HSE06 hybrid DFT predicts that Ti2RhPtGa2 [P-6m2] has a density of states within about 0.2 eV of the Fermi level of 0.426 states/eV per atom.

PET-OMAD-S (machine-learned potential) gives Ga5P3As2 [Imm2] a volume of 21 Å³ per atom.